First-principles data

Formula & Symmetry & Case & Functional & Remark & Result \\
\hline
3-atom Zn cluster on the hydroxylated m-HfO$_{2}$ ($\bar{1}$11) surface, with terminal and bridging OH coverages of 2.3 and 2.3 nm⁻² & - & energetically preferred 3D or upright adsorption geometry & r2SCAN+rVV10 & - & shortest intracluster Zn–Zn distance 2.66 Å; min. distance to a surface oxygen atom 2.14 Å; net Bader charge of the cluster 0.15 e; cluster net spin magnetic moment from Hirshfeld analysis 0.0 μ_B; cluster–support adhesion energy, E$_{adh}$ (gas-phase cluster fixed in the adsorbed geometry as reference, positive for binding) 1.06 eV \\
wurtzite gallium(III) nitride & - & interstitial W, charge +2, spin 1, about Cs symmetry, nucleus: Ga with 4 N at 1.90 to 2.00 Å, 2.84 Å from the atom with the most spin, mean of 2 alike & hybrid DFT (HSE06) & the isotropic part lacks core polarization & ⁶⁹Ga principal hyperfine coupling constant (smallest in magnitude) 27.7 MHz; gallium-69 hyperfine parameter along the principal axis of second-strongest coupling 28.1 MHz; largest-magnitude principal value of the ⁶⁹Ga hyperfine tensor 33.7 MHz \\
a free-standing (110) film of 8 cation layers cut from monoclinic (P21/c) Hf0.5Zr0.5O2 & - & Hf and Zr in alternate planes, with 1 × (3 O replaced by 2 N) on each face per 38 Å² cell & r2SCAN+rVV10 & not checked against measurements & percentage change from bulk in the separation of cation layers 1 and 2 (labelled from the surface whose vacuum level is higher) -1.3 %; percentage change from bulk in the separation of cation layers 2 and 3 (labelled from the surface whose vacuum level is higher) -3.6 %; percentage change from bulk in the separation of cation layers 3 and 4 (labelled from the surface whose vacuum level is higher) 3.4 %; percentage change from bulk in the separation of cation layers 4 and 5 (labelled from the surface whose vacuum level is higher) -0.7 %; percentage change from bulk in the separation of cation layers 5 and 6 (labelled from the surface whose vacuum level is higher) 2.2 %; percentage change from bulk in the separation of cation layers 6 and 7 (labelled from the surface whose vacuum level is higher) -2.1 % \\
tetragonal BaTiO3 & P4mm & interstitial Pd, with the pure elements as reservoirs & rev-vdW-DF2 with HSE06 band edges & the perfect host is probably unstable at 0 K; a lower state may be missing; not checked against measurements & formation energy (E$_{F}$ = E$_{g}$/2) 3.11 eV; favored charge state for the Fermi level at the gap center 2 e \\
otherwise clean GaAs(111)A 2×2 surface & - & reaction C(CH3)3* → H* + CH2C(CH3)2(g) (β-hydride elimination; the group's β H atom goes to a surface As atom that is bonded to its site) at two bonded surface atoms (Ga-C(CH3)3 and bare As), slab model with a 1.66 nm² lateral cell & transition-state theory on rev-vdW-DF2//r2SCAN+rVV10 & not checked against measurements & log10(k/s⁻¹) at 400 °C -1.5; log10(k/s⁻¹) at 550 °C 1.1; log10(k/s⁻¹) at 700 °C 3.0 \\
Sb-doped ZnTe (F-43m, 2.8×10²⁰ cm⁻³, 1.56% of Te sites substituted) & - & periodically repeated neutral impurity, at the pure host's r2SCAN+rVV10 lattice constants, SOC not included & LAK on r2SCAN geometries & not checked against measurements; its carriers are neither clearly free nor bound & shift of the conduction band minimum on doping, referenced to the host atomic cores 0.027 eV; Bloch character retained by the conduction band edge 98 %; projection of the CBM state onto Sb 0.4 % \\
h-boron nitride & P6$_{3}$/mmc, #194 & pair made of B-site Be and B-site Be, at the measured lattice, charge 0, spin 1, about C1 symmetry, nucleus: B with 3 N at 1.42 to 1.44 Å, 1.42 Å from the atom with the most spin & r2SCAN on HSE06 geometries & in a test radical the isotropic part was over 25% off the all-electron value & isotropic ¹¹B hyperfine coupling constant -12.9 MHz; b(¹¹B) (A∥ = a + 2b) 1.82 MHz \\
α-aluminium oxide & - & Al-site Pt, lowest formation energy configuration for each q & DFT (r2SCAN) & the supercell may bias an open shell's anisotropy; not checked against measurements & lowest eigenvalue of the elastic dipole tensor in charge state -1, with the Fermi level at the VBM (positive for lattice expansion) 13.1 eV; intermediate principal value of the elastic dipole tensor (positive = expansive) for charge state -1, Fermi level at the VBM 24.0 eV; highest principal component of the elastic dipole tensor, P$_{max}$ (charge state -1, Fermi level at the valence band maximum, positive for expansion of the host) 24.0 eV \\
pristine rhodium (111) substrate & - & surface Rh atom (bonded to H and 9 Rh, and to C of the adsorbate; 0.3 Å above the adsorbate-free surface's top heavy atom) beside the adsorbed product of the step C5H5* → C5H4* + H* (earlier: Cp is adsorbed alone), surface coverage 1.01 nm⁻² & RPBE ΔSCF on r2SCAN+rVV10 geometries & its lab check passed, but had no case like this; the product may have lower forms & BE(Rh 3d5/2) relative to the Fermi edge with single-line experimental calibration 307.21 eV; E$_{B}$(Rh 3d5/2) − E$_{B}$(substrate Rh 3d5/2) -0.01 eV \\
In-Ga-Zn oxide (amorphous, 1:1:4 metal atomic ratio) & - & Zn atom (bonded to 4 O; 3.53 Å from the defect) at interstitial H (charge -1; as H on metal; nearest metals Zn at 1.9 Å, In at 1.9 Å, Zn at 2.2 Å, Zn at 2.5 Å and Zn at 3.2 Å) & DFT (r2SCAN) & not checked against measurements; a learned potential made the glass; usually not the lowest form at this charge; includes a lasting rearrangement of the glass; without the cell's charged background, about 0.2 eV higher per unit of positive charge; with the core hole its sign may differ & initial-state contribution to the Zn 1s binding energy shift from the average over Zn atoms in the defect-free film 0.10 eV; initial-state Zn 1s core-level binding energy shift relative to the same atom in the defect-free structure -0.04 eV \\
m-zirconium oxide & - & pair made of O-site N and O-site C, charge 0, spin 1/2, on the O site with 4 Zr at a mean 2.21 Å and the O site with 3 Zr at a mean 2.09 Å, about C1 symmetry, nucleus: O with 3 Zr at 2.06 to 2.14 Å, 4.95 Å from the atom with the most spin & PBEsol on HSE06 geometries & this charge is never the stable one & ¹⁷O hyperfine coupling (A$_{xx}$ + A$_{yy}$ + A$_{zz}$)/3 -10.2 MHz; A$_{dip}$(¹⁷O) (A∥ = A$_{iso}$ + 2A_dip) -1.65 MHz; ¹⁷O nuclear quadrupole coupling e²Qq/h -0.83 MHz; spin-up minus spin-down electron count in the atom's Voronoi cell 0.011 electrons \\
a Ga vacancy near the interface of SiO2 on the polar faces of GaN & - & 3.3 Å into the GaN from interface 1, the Ga face, (0001), of GaN against SiO2, at a site bonded to 4 N & hybrid DFT (HSE06) & one site in one model; a metastable level; the defect moves or rebonds away from this site; a broken-symmetry spin state; this method missed its lab check; includes rebonding & Franck–Condon (vertical) charge transition level, +2 → +1, above the GaN valence band edge 2.54 eV; structural relaxation energy after vertical charging, q = +2 to q = +1 1.42 eV; 1D configuration coordinate offset ΔQ, charge states +2/+1 11.2 amu^½ Å \\
hydroxylated wurtzite ZnO(0001), with 5.6 bridging OH per nm² & - & Si atom (in H8NSi3; bonded to 4 H and N) of reacted trisilylamine (split into H8NSi3 (on O and Zn) and H (on Zn)), coverage 0.92 per nm² & HSE06 ΔSCF on r2SCAN+rVV10 geometries & its lab check passed, but had no case like this; the slab has an unscreened polarization field; the slab's own field lowers the top's lines by roughly 0.2 eV against the substrate's; other products may be lower & binding energy E$_{b}$ of the silicon 2p3/2 level with respect to the vacuum level of the surface without adsorbates (calibrated to one measured line) 104.11 eV \\
SiH$_{2}$I$_{2}$ on iPr-dad-precovered Ni/Si-terminated NiSi(111) (0.6 iPr-dad/nm²) & - & 1.54 nm² cell, iPr-dad: 1,4-diisopropyl-1,4-diazabutadiene & rev-vdW-DF2 & this method missed its lab check on clean surfaces; an adsorbed state may be short-lived & E$_{ad}$ (negative = bound) -1.95 eV \\
the reaction CH3CH* → CH2CH* + H* on Si/Ti-terminated Ti5Si3(0001) & - & - & optB88-vdW//rev-vdW-DF2 & the same calculation in rev-vdW-DF2 missed its lab check; the program warned about an electronic state & E$_{TS}$ − E$_{IS}$, with the adsorbed reactant as initial state 0.82 eV \\
an O vacancy near the interface of HfO2/SiO2 on Si(110) & - & 0.3 Å into the amorphous SiO2 from interface 2, the first interface of SiO2 with HfO2, at a site bonded to 1 Hf + 1 Si & hybrid DFT (HSE06) & one site in one model & net spin moment, q = 0 0.00 μ_B; minimum Si-Hf distance across the vacancy (q = 0) 2.85 Å \\
a-In-Zn-O (cation ratio In:Zn = 1:1) & - & O atom (bonded to 1 In and 2 Zn at 1.97 to 2.11 Å), undefected host, quenched structure no. 7 & r2SCAN with semicore states & such values missed their lab check; a learned potential made the glass; the sign means little, as η is near 1 & ¹⁷O quadrupole coupling C_Q (eQV_zz/h) -3.51 MHz \\
abstraction NbCl$_{5}$(g) + GeH$_{3}$(g) → NbCl$_{4}$(g) + GeH$_{3}$Cl(g) & - & - & PW6B95-D3(BJ)//ωB97X-D3(BJ) & the same calculation in ωB97M-V missed its lab check on transition metals' reaction enthalpies & enthalpy of reaction at 298 K -127.2 kJ/mol \\
β-Si$_{3}$N$_{4}$(0001) terminated with 6.0 NH$_{2}$ and 6.0 NH groups per nm² & - & reaction N-SiH(NH2)(NMe2)* + NH3 → N-SiH(NH2)2* + HNMe2 (co-reactant's ligand exchange; following N-H* + SiH(NMe2)3 → N-SiH(NMe2)2* + HNMe2 and then N-SiH(NMe2)2* + NH3 → N-SiH(NH2)(NMe2)* + HNMe2; the grafted Si is bonded to one NH of the surface), simulation box cross-sectional area: 1.50 nm2 & HSE06-D3(BJ)//r2SCAN+rVV10 with a CCSD(T) cluster correction & r2SCAN+rVV10 missed its lab check on barriers & E(TS) − E(adsorbed reactants) 1.53 eV; energy of the activated complex with the isolated reactants taken as zero 1.20 eV; back-reaction barrier from the surface-bound products 1.40 eV \\
titanium trialuminide (TiAl$_{3}$) & I4/mmm, #139 & Ti-site Os & RPBE on r2SCAN geometries & not checked against measurements & heat of solution of osmium (references: bulk Os and bulk Ti) 0.59 eV \\
ordered AlSb$_{0.75}$As$_{0.25}$ & P$\bar{4}$3m, #215 & Al-site C, alloy with an ordered atomic arrangement & r2SCAN+rVV10 & - & no. of unpaired e⁻ (charge +1) 0.0; no. of unpaired e⁻ (charge 0) 1; no. of unpaired e⁻ (charge -1) 0.0; C local moment for q = 0 (PAW sphere) 0.12 μ_B \\
InAl3P4 & P-43m & Re on Al's site, an ordered alloy & DD-RSH-CAM & - & shortest Re–P bond length, q = -1 2.32 Å; displacement of Re from the lattice site in charge state -1 0.04 Å \\
amorphous In-Ga-Zn oxide (In:Ga:Zn = 5:1:3) & - & Zn atom (bonded to 4 O; 3.31 Å from the defect) at an O vacancy holding one H (charge -1; as H on metal; the missing O was bonded to 4 In; nearest metals In at 1.7 Å, In at 1.8 Å, In at 2.2 Å, In at 2.4 Å and Zn at 3.2 Å) & DFT (r2SCAN) & not checked against measurements; a learned potential made the glass; it may ionize in a larger cell; metals trap two of the electrons, and in HSE06 such forms are almost never as stable as charge +1; without the cell's charged background, about 0.2 eV higher per unit of positive charge; with the core hole its sign may differ & initial-state contribution to the Zn 1s binding energy shift from the average over Zn atoms in the defect-free film -0.07 eV; initial-state Zn 1s core-level binding energy shift relative to the same atom in the defect-free structure 0.06 eV \\
Si(110) with a monolayer of H (one on each outermost Si atom) & - & etch step I2(g) → I (on a further Si) + I (on a further Si), with the surface's Si-Si parted, and Si-H formed (the first reaction of I2 near the Si-Si back bond of (*Si)(*SiH)2SiI), simulation box with 1.25 nm² in-plane area & transition-state theory on RPBE//r2SCAN+rVV10 & r2SCAN+rVV10 missed its lab check on barriers; a lower path may exist; another bond may react more easily & log₁₀ of the barrier-crossing rate (s⁻¹ per free site) from the gas phase at 25 °C and 1 Torr -27.8; log₁₀ of the barrier-crossing rate (s⁻¹ per free site) from the gas phase at 250 °C and 1 Torr -15.2; log₁₀ of the barrier-crossing rate (s⁻¹ per free site) from the gas phase at 600 °C and 1 Torr -8.4 \\